DFT results

YAc₃(111) (Pm3̄m, cubic)
functional: DFT (PBE)
workfunction: 3.0 eV

TbNi₂As₂ (P4/nmm, tetragonal)
functional: r2SCAN meta-GGA
mass density: 8.92 g/cm^3
E_hull (compound itself excluded from the hull): 36 meV per atom
total DOS at the Fermi energy: 0.34 per eV per atom

rocksalt RbH
functional: r2SCAN meta-GGA
net magnetic moment μ: 0.0 μB/atom

Al₃AsSe₃ (Cm, monoclinic)
functional: HSE06+D3
volume per atom: 23 Å3/atom

SrAu₂(010) (Imma, orthorhombic)
functional: DFT (PBE)
surface energy σ: 0.7 J m-2

YTi₆Rh₃ (Cmcm, orthorhombic)
functional: r2SCAN meta-GGA
volume per atom: 17 Å3/atom

Hf₂ReAl(210) (Fm3̄m, cubic)
functional: r2SCAN+rVV10
surface energy σ: 2.5 J m-2

Ni4SnGe3 (P-6m2)
functional: r2SCAN meta-GGA
net magnetic moment μ: 0.0 μB/atom